Cd2B3O6 in I-43m, No. 217, ion: Cu, by: interstitial, directions: 1 | r2SCAN (on a learned potential's structures, which DFT didn't relax again where its forces were small, with any size correction from that potential's own relaxations) | migration energy of interstitial copper: 1.46 eV
BaY2PdO5 in P4/mbm, ion: Cu, by: interstitial, directions: 1 | r2SCAN (on a learned potential's structures, which DFT didn't relax again where its forces were small, with any size correction from that potential's own relaxations) | migration energy of interstitial copper: 0.46 eV
double perovskite TaScCa2O6, ion: Cu, by: interstitial, directions: 1 | r2SCAN (on a learned potential's structures, which DFT didn't relax again where its forces were small, with any size correction from that potential's own relaxations) | migration energy of interstitial copper: 0.49 eV
Re2MgSr4O12 in R-3, No. 148, ion: Cu, by: interstitial, directions: 1 | r2SCAN (on a learned potential's structures, which DFT didn't relax again where its forces were small, with any size correction from that potential's own relaxations) | migration energy of interstitial copper: 3.41 eV
Ca4P6N12Se in I-43m, No. 217, ion: Cu, by: interstitial, directions: 1 | r2SCAN (on a learned potential's structures, which DFT didn't relax again where its forces were small, with any size correction from that potential's own relaxations) | migration energy of interstitial copper: 2.47 eV
AlGaO3 in R-3, No. 148, ion: Cu, by: interstitial, directions: 1 | r2SCAN (on a learned potential's structures, which DFT didn't relax again where its forces were small, with any size correction from that potential's own relaxations) | migration energy of interstitial copper: 1.84 eV
double perovskite TaScBa2O6 in Fm-3m, No. 225, ion: Cu, by: interstitial, directions: 1 | r2SCAN (on a learned potential's structures, which DFT didn't relax again where its forces were small, with any size correction from that potential's own relaxations) | migration energy of interstitial copper: 0.90 eV
PtBa4O6 in R-3c, No. 167 | r2SCAN (on a learned potential's structures, which DFT didn't relax again where its forces were small, with any size correction from that potential's own relaxations) | migration energy of interstitial copper: 0.88 eV
Y2Ni2O7 in Fd-3m, ion: Cu, by: interstitial, directions: 1 | r2SCAN (on a learned potential's structures, which DFT didn't relax again where its forces were small, with any size correction from that potential's own relaxations) | migration energy of interstitial copper: 2.90 eV
RhScSr3O6 in R-3c, No. 167, ion: Cu, by: interstitial, directions: 1 | LDA (on a learned potential's structures, which DFT didn't relax again where its forces were small, with any size correction from that potential's own relaxations) | migration energy of interstitial copper: 0.70 eV
ScYSr3O6 in R-3c, No. 167, ion: Cu, by: interstitial, directions: 1 | r2SCAN (on a learned potential's structures, which DFT didn't relax again where its forces were small, with any size correction from that potential's own relaxations) | migration energy of interstitial copper: 1.04 eV
TiBaSi3O9 in P-6c2, No. 188 | r2SCAN (on a learned potential's structures, which DFT didn't relax again where its forces were small, with any size correction from that potential's own relaxations) | migration energy of interstitial copper: 1.24 eV
PtIn6Ga2O8 in Fm-3m | r2SCAN (on a learned potential's structures, which DFT didn't relax again where its forces were small, with any size correction from that potential's own relaxations) | migration energy of interstitial copper: 0.44 eV
Ca4B6O13 in I-43m, ion: Cu, by: interstitial, directions: 1 | r2SCAN (on a learned potential's structures, which DFT didn't relax again where its forces were small, with any size correction from that potential's own relaxations) | migration energy of interstitial copper: 2.12 eV
Sc2Pt2O7 in Fd-3m, No. 227, ion: Cu, by: interstitial, directions: 1 | r2SCAN (on a learned potential's structures, which DFT didn't relax again where its forces were small, with any size correction from that potential's own relaxations) | migration energy of interstitial copper: 2.17 eV
Ca4PtO6 in R-3c, ion: Cu, by: interstitial, directions: 1 | r2SCAN (on a learned potential's structures, which DFT didn't relax again where its forces were small, with any size correction from that potential's own relaxations) | migration energy of interstitial copper: 0.55 eV
bismuth platinate pyrochlore | r2SCAN (on a learned potential's structures, which DFT didn't relax again where its forces were small, with any size correction from that potential's own relaxations) | migration energy of interstitial copper: 1.32 eV